DFT results

LaPd$_{2}$Al$_{4}$Si (space group P4/nmm) by r2SCAN → shear modulus 54.4 GPa, E-modulus 140 GPa, Poisson's ratio (μ) 0.29, mass density 5.47 g/cm³, incompressibility K 110 GPa, universal elastic anisotropy index 0.11
CuPd$_{2}$Se$_{4}$ (space group Fd$\bar{3}$m) by r2SCAN → shear modulus 24.3 GPa, E-modulus 66.6 GPa, Poisson's ratio (μ) 0.37, mass density 6.87 g/cm³, incompressibility K 86.0 GPa, universal elastic anisotropy index 0.35